Q: What does vdW-DF give for SrCaAl4O8 (Pm)?
A: The electron effective mass m* is 0.42 m0.

Q: What does r²SCAN give for ordered Rb0.5K0.5NbO3 (No. 160)?
A: The electron effective mass m* is 0.94 m0.

Q: What does TM give for Ba2CaSiO5 (No. 111)?
A: The electron effective mass m* is 0.41 m0.

Task: estimate the r2SCAN+D4 result for Rb3SbF6 (No. 146) (remark: doubtful).
Answer: electron effective mass m* 1.22 m0